DFT results

Formula & Space group & Theory & Result \\
\hline
monoclinic MgZn3Ga & P21/m & r2SCAN & ħω_p 5.92 eV; vF,rms 9.98 ×10⁵ m/s; ρ0 × λ 15.1 ×10⁻¹⁶ Ω m²; ħω_p,min 5.02 eV; max. plasma freq. 7.15 eV; ρλ product along the best axis 10.7 ×10⁻¹⁶ Ω m² \\
monoclinic YCoGa & C2/m & r2SCAN & ħω_p 2.02 eV; vF,rms 2.17 ×10⁵ m/s; ρ0 × λ 28.8 ×10⁻¹⁶ Ω m²; ħω_p,min 1.66 eV; max. plasma freq. 2.32 eV; ρλ product along the best axis 22.0 ×10⁻¹⁶ Ω m² \\
SrIrO3 & R-3c & r2SCAN & ħω_p 2.23 eV; vF,rms 2.48 ×10⁵ m/s; ρ0 × λ 26.4 ×10⁻¹⁶ Ω m²; ħω_p,min 2.10 eV; max. plasma freq. 2.29 eV; ρλ product along the best axis 25.2 ×10⁻¹⁶ Ω m² \\
rhombohedral Sc4NiRu2 & R-3m & r2SCAN & ħω_p 2.54 eV; vF,rms 3.37 ×10⁵ m/s; ρ0 × λ 26.8 ×10⁻¹⁶ Ω m²; ħω_p,min 2.31 eV; max. plasma freq. 2.64 eV; ρλ product along the best axis 25.1 ×10⁻¹⁶ Ω m² \\
La2RuRh3Ge4 & P-4m2 & r2SCAN & ħω_p 3.28 eV; vF,rms 4.35 ×10⁵ m/s; ρ0 × λ 20.8 ×10⁻¹⁶ Ω m²; ħω_p,min 2.87 eV; max. plasma freq. 3.98 eV; ρλ product along the best axis 15.5 ×10⁻¹⁶ Ω m² \\
Ir3Ga7 & Im-3m & r2SCAN & ħω_p 3.22 eV; vF,rms 4.54 ×10⁵ m/s; ρ0 × λ 22.9 ×10⁻¹⁶ Ω m² \\
LaYIr2P2O2 & P4mm & r2SCAN & ħω_p 3.42 eV; vF,rms 5.54 ×10⁵ m/s; ρ0 × λ 23.5 ×10⁻¹⁶ Ω m²; ħω_p,min 0.57 eV; max. plasma freq. 4.17 eV; ρλ product along the best axis 15.9 ×10⁻¹⁶ Ω m² \\
orthorhombic Ca2AuZn3 & Fmmm & r2SCAN & ħω_p 5.17 eV; vF,rms 7.14 ×10⁵ m/s; ρ0 × λ 14.4 ×10⁻¹⁶ Ω m²; ħω_p,min 4.95 eV; max. plasma freq. 5.44 eV; ρλ product along the best axis 13.1 ×10⁻¹⁶ Ω m² \\
Zr2SiAsS2 & P-4m2 & r2SCAN & ħω_p 4.08 eV; vF,rms 5.90 ×10⁵ m/s; ρ0 × λ 20.6 ×10⁻¹⁶ Ω m²; ħω_p,min 1.24 eV; max. plasma freq. 4.92 eV; ρλ product along the best axis 14.7 ×10⁻¹⁶ Ω m² \\
monoclinic Sc3CuSn3 & C2/m & r2SCAN & ħω_p 2.24 eV; vF,rms 2.66 ×10⁵ m/s; ρ0 × λ 28.4 ×10⁻¹⁶ Ω m²; ħω_p,min 1.85 eV; max. plasma freq. 2.63 eV; ρλ product along the best axis 19.6 ×10⁻¹⁶ Ω m² \\
PtCuAl3 & P21/m & r2SCAN & ħω_p 5.81 eV; vF,rms 8.39 ×10⁵ m/s; ρ0 × λ 12.9 ×10⁻¹⁶ Ω m²; ħω_p,min 5.05 eV; max. plasma freq. 6.64 eV; ρλ product along the best axis 10.1 ×10⁻¹⁶ Ω m² \\
Sc4SeS3 & Pm-3m & r2SCAN & ħω_p 6.15 eV; vF,rms 7.06 ×10⁵ m/s; ρ0 × λ 9.46 ×10⁻¹⁶ Ω m² \\